Computed values

Task: estimate the rev-vdW-DF2 result for SbB₅N₆ [Cm] (constrained to the AlB₅N₆ lattice).
Answer: ⟨dNN⟩ 1.499 angstrom and average nearest-neighbor distance at the 3-coordinate Sb site 1.974 angstrom

Task: estimate the PBE result for Na₃ClI₂ [P3̄m1] (+3% equibiaxial strain in (0001), other strain components zero).
Answer: ⟨dNN⟩ 3.155 angstrom, minimum first-shell coordination distance d_min of I 3.266 angstrom and longest I–neighbour distance in the first coordination sphere 3.268 angstrom